{"formula": "(010)-oriented Cd3Zn2Se4Te surface", "sg": "Cm", "case": "film 4.3 angstroms in thickness", "xc": "PBE", "theoretical lowest direct band-gap energy E_dir [eV]": 2.030}
{"formula": "(110)-oriented HfTiSi4 surface", "sg": "F222", "case": "film 6.3 angstroms in thickness", "xc": "PBEsol", "surface energy [J m-2]": 2.38}
{"formula": "GeSb2Te4", "sg": "R-3m", "case": "neutral Ge vacancy (V_{Ge}), cell size N_atoms = 28", "xc": "PBE", "N(E) within ~0.4 eV of EF [states/eV per atom]": 0.456}
{"formula": "HfZrGe2O8", "sg": "C2", "case": "neutral Hf on the Ge site (Hf_{Ge}) (site 2 of 2), cell size N_atoms = 24", "xc": "HSE06@PBE", "theoretical maximum bandgap in the neighbourhood of the Fermi energy [eV]": 6.224, "theoretical electronic gap between occupied and empty levels [eV]": 6.224}
{"formula": "(0001)-oriented WMo2 surface", "sg": "P-3m1", "case": "film 13.6 angstroms in thickness", "xc": "LDA", "work function [eV]": 4.35}
{"formula": "Ta2NbW5C2N6", "sg": "I4mm", "xc": "revTPSS", "N(E) within ~0.4 eV of EF [states/eV per atom]": 0.398}
{"formula": "(101)-oriented RhPb2 surface", "sg": "I4/mcm", "case": "film 6.6 angstroms in thickness", "xc": "PBEsol", "average nearest-neighbour interatomic distance [Å]": 2.744, "slab thickness between the outermost nuclei [Å]": 5.009, "closest atom–atom distance [Å]": 2.680}
{"formula": "(110)-oriented ScInN2 surface", "sg": "P4/mmm", "case": "film 11.5 angstroms in thickness", "xc": "PBE", "work function [eV]": 3.88}
{"formula": "stishovite (SiO2)", "sg": "P42/mnm", "case": "(110) surface, 11.9 Å film", "xc": "PBEsol", "surface energy [J m-2]": 1.35, "measured": "SiO2 (phase not stated): mean surface energy = 0.287 J/m²"}
{"formula": "Sc2In2AlN5", "sg": "Imm2", "case": "neutral N vacancy (V_{N}) (site 1 of 5), cell size N_atoms = 30", "xc": "PBE", "theoretical maximum bandgap in the neighbourhood of the Fermi energy [eV]": 0.668, "theoretical electronic gap between occupied and empty levels [eV]": 0.000}
{"formula": "InGa2AlO6", "sg": "R3", "case": "substitutional Cd on the Al site (Cd_{Al}), 1/4 substitution", "xc": "PBEsol+D3", "net spin magnetic moment per cell [μB]": 1, "largest single-site spin moment (m_max) [μB]": 0.133}
{"formula": "ScInO3", "sg": "R3c", "xc": "HSE03", "theoretical lowest direct band-gap energy E_dir [eV]": 4.200}